Simulation summary

TlGaSSe, sheet by r2SCAN => average in-plane Young's modulus of the sheet 56.49 N/m
zinc bismuth fluoride (ZnBiF6) (#148), uniaxial strain ε = +1.2% along [0001] by PBE => D(E) averaged from about 0.2 eV below to about 0.2 eV above EF 0.271 states/eV per atom, E_strained − E_unstrained 0.268 meV atom⁻¹, uniaxial normal stress (compression negative) 0.379 GPa
FePt2Ni (P3m1) by PBEsol => average volume per atom 13.3 Å³ per atom
PdTa2S3Se3, sheet, +1.2% in-plane uniaxial strain perpendicular to the shortest lattice vector by PBEsol (remark: doubtful) => work function Φ 5.47 eV